Computed values

Task: estimate the HSE06+D3(BJ)-ATM result for the chalcopyrite NaPN2 (110) surface (I-42d, #122) (thickness t = 8.8 Å).
Answer: ionization energy 6.10 eV

Task: estimate the PW91 result for Si2CGe (P3m1, #156) (remark: doubtful: it includes the strain energy of another functional's geometry).
Answer: formation energy 0.36 eV per atom

Q: What does PBE give for the θ-alumina (100) surface (C2/m, #12) (thickness t = 11.6 Å)?
A: The surface energy is 0.61 J/m².
As measured, Al2O3 (phase not stated) has a mean surface energy of 0.9 J/m².

Q: What does r2SCAN give for GeSi3 (Pmn21)?
A: The theoretical smallest direct gap is 0.844 eV.

Q: What does PET-MAD-S 1.6+D3(BJ) (machine-learned potential) give for Cd2HgSTe2 (Imm2, #44)?
A: The formation energy is -0.46 eV per atom.

Q: What does PBE give for the LiScS2 (11-20) surface (R-3m, #166) (thickness t = 5.5 Å)?
A: The mean distance to the nearest neighbour is 2.476 Å, the distance between the film's outermost nuclei is 3.805 Å and the shortest distance between two atoms is 2.436 Å.

Q: What does LDA give for a sheet of YBiTe3 (R3m) (2 layers)?
A: The theoretical band gap is 0.15 eV.

Task: estimate the LDA result for the zinc oxide (10-10) surface (thickness t = 5.7 Å).
Answer: electron affinity 4.82 eV
When the (10-10) surface of ZnO (P63mc) is measured, the electron affinity is 4.6 eV (single crystal, (10-10) face, sputtered and annealed, extrapolated to time zero after annealing, ARUPS).

Q: What does PBEsol give for B substituting for O in AgO (P42/mmc) (under -0.8% of biaxial strain in the (001) plane, 25% B) (remark: doubtful: the average over energy may be far from the value at the Fermi level itself, and can even change the other way)?
A: The density of states within about 0.4 eV of the Fermi level is 0.275 states/eV per atom.

Task: estimate the MACE-MPA-0 (machine-learned potential) result for ScAlAs2 (R-3m, #166).
Answer: shear modulus (Hill average) 41.54 GPa, Young's modulus (Hill average) 106.8 GPa, elastic constant C11 137.2 GPa, elastic constant C12 50.56 GPa, elastic constant C13 54.65 GPa and elastic constant C33 154.0 GPa

Task: estimate the PBEsol result for the (100) surface of HfTiO4 (I-4m2) (5.8 Å film).
Answer: mean distance to the nearest neighbour 1.883 Å, distance between the film's outermost nuclei 4.763 Å and shortest distance between two atoms 1.739 Å

Q: What does HSE06@PBE give for the beta-germanium nitride (0001) surface (thickness t = 6.2 Å)?
A: The theoretical smallest direct gap is 2.184 eV.